Computed values

a single Mo adatom on one layer of pseudomorphic Pd on Cu(111) was studied in RPBE (remark: the same calculation in r2SCAN+rVV10 missed its lab check on metal adatoms; the adatom is metastable, as it's lower once it enters or rearranges the surface; the adatom is partly embedded, or the surface buckles under it; functionals disagree on its spin; the added element's arrangement is assumed), where its adsorption energy referenced to the isolated gas-phase atom (negative if bound) equals -2.448 eV.